DFT results

DD-RSH-CAM predicts that a Mo substitutional on Al in InAl3As4 [P-43m, cubic] (an ordered alloy) has a nearest-neighbour Mo–As distance, charge state +1 of 2.48 Å, a molybdenum displacement from the lattice site in the +1 charge state of 0.01 Å, a nearest-neighbour Mo–As distance, charge state 0 of 2.53 Å and a molybdenum displacement from the lattice site in the 0 charge state of 0.02 Å.